PET-OMAD-S (machine-learned potential) gives rhombohedral Pt1 Sc1 in R-3m, no. 166 a ν_VRH of 0.365, a v_L (polycrystal) of 4.078 km/s, a speed of sound (shear waves, polycrystal) of 1.882 km/s and a Debye temperature from elastic wave velocities of 244.0 K. As measured, Pt1 Sc1 (CsCl type, Pm-3m) has a Debye temperature of 227 K (calorimetric, extrapolated to 0 K). PBEsol gives zinc-blende indium phosphide in F-43m, no. 216 a ν_VRH of 0.292, an empirically estimated Vickers hardness of 4.873 GPa, a v_L (polycrystal) of 4.796 km/s, a speed of sound (shear waves, polycrystal) of 2.599 km/s and a Debye temperature from elastic wave velocities of 294.0 K. In the lab, InP (F-43m) shows a Poisson's ratio of 0.36, a microindentation hardness of 4.3 GPa (300 K), a longitudinal speed of sound of 5.16 km/s, a transverse speed of sound of 3.1 km/s (zincblende, 300 K) and a Debye temperature of 420 K (zincblende, 273 K, calorimetric). LDA predicts that rock-salt scandium monosulfide in Fm-3m, no. 225 has a ν_VRH of 0.277, a v_L (polycrystal) of 7.259 km/s, a speed of sound (shear waves, polycrystal) of 4.034 km/s and a Debye temperature from elastic wave velocities of 524.8 K. PBEsol gives cubic diamond (carbon) a ν_VRH of 0.080, a v_L (polycrystal) of 18.03 km/s, a speed of sound (shear waves, polycrystal) of 12.19 km/s and a Debye temperature from elastic wave velocities of 2226 K. Experiment gives C (Fd-3m) a Poisson's ratio of 0.07 (diamond, CVD), a longitudinal speed of sound of 17.5 km/s (diamond), a transverse speed of sound of 12.31 km/s (cubic, 298 K, quasi-isotropic) and a Debye temperature of 1860 K (diamond, approximate value).